Calculated properties

With LDA (VWN), we obtain for TlCuSe (P4/nmm, No. 129) a theoretical gap between filled and empty levels of 0.036 eV.